Simulation summary

AgNbO3 with the perovskite structure, space group P21/c, zero stress, pseudocubic axes with a ≤ b ≤ c | r2SCAN+rVV10 (remark: not checked against measurements) | average bond angle at anions shared by neighboring octahedra 158.9 deg | greatest deviation of any interaxial angle from 90° 0.9 deg
Ruddlesden-Popper form of Ba4Zr3O10, stress-free, space group Cmce, the ideal Ruddlesden-Popper cell's axes a ≤ b | DFT (LDA) (remark: not checked against measurements; its symmetry isn't settled; one mode may be slightly unstable) | average bond angle at anions shared by neighboring octahedra 172.9 deg | greatest deviation of any interaxial angle from 90° 0.2 deg
CaTiO3 perovskite with 2 La on Ca sites and 1 calcium vacancy per 8 f.u., lowest arrangement found, stress-free, space group Pmm2, pseudocubic axes a ≤ b ≤ c | DFT (PBEsol) (remark: not checked against measurements; the perovskite cell's tilts and polarity may come from its cation order) | average bond angle at anions shared by neighboring octahedra 155.5 deg
Ruddlesden-Popper form of Ba4Sn3O10, cell and ions fully relaxed at 0 GPa, I4/mmm, Ruddlesden-Popper prototype axes ordered a ≤ b | DFT (LDA) (remark: not checked against measurements) | average bond angle at anions shared by neighboring octahedra 179.1 deg
Ruddlesden-Popper form of Sr3Sn2O7, unstressed polar Cmc2₁ phase, ideal Ruddlesden-Popper axes with a ≤ b | r2SCAN+rVV10 (remark: not checked against measurements) | average bond angle at anions shared by neighboring octahedra 160.7 deg | greatest deviation of any interaxial angle from 90° 0.3 deg
perovskite SrZrO3 with 4 Ca for Sr in 8 formula units, one quasi-random cell, stress-free, space group Pm, pseudocubic axes a ≤ b ≤ c | DFT (PBEsol) (remark: not checked against measurements; the perovskite cell's tilts and polarity may come from its cation order) | average bond angle at anions shared by neighboring octahedra 149.6 deg | greatest deviation of any interaxial angle from 90° 1.2 deg
perovskite CaZrO3, stress-free, space group Pnma, pseudocubic axes a ≤ b ≤ c | DFT (LDA) (remark: not checked against measurements) | average bond angle at anions shared by neighboring octahedra 144.0 deg | greatest deviation of any interaxial angle from 90° 2.1 deg
Ruddlesden-Popper form of Ca4Zr3O10, cell and ions fully relaxed at 0 GPa, P21/c, Ruddlesden-Popper prototype axes ordered a ≤ b | DFT (PBEsol) (remark: not checked against measurements; the Ruddlesden-Popper cell can't hold tilts that may lower it) | average bond angle at anions shared by neighboring octahedra 145.4 deg | greatest deviation of any interaxial angle from 90° 1.9 deg
Ruddlesden-Popper form of Ba3Ti2O7, stress-free, space group Fmm2, the ideal Ruddlesden-Popper cell's axes a ≤ b | r2SCAN+rVV10 (remark: not checked against measurements) | average bond angle at anions shared by neighboring octahedra 175.1 deg | greatest deviation of any interaxial angle from 90° 0.1 deg
DyAlO3 with the perovskite structure, Pnma phase, no external stress, a ≤ b ≤ c in pseudocubic notation | DFT (LDA) (remark: not checked against measurements) | average bond angle at anions shared by neighboring octahedra 151.8 deg | greatest deviation of any interaxial angle from 90° 1.8 deg
Ruddlesden-Popper form of Ba3Hf2O7, cell and ions fully relaxed at 0 GPa, I4/mmm, Ruddlesden-Popper prototype axes ordered a ≤ b | r2SCAN+rVV10 (remark: not checked against measurements) | average bond angle at anions shared by neighboring octahedra 179.0 deg
NdAlO3 with the perovskite structure, space group R-3c, zero stress, pseudocubic axes with a ≤ b ≤ c | r2SCAN+rVV10 (remark: not checked against measurements; functionals give different space groups) | average bond angle at anions shared by neighboring octahedra 164.7 deg | greatest deviation of any interaxial angle from 90° 0.4 deg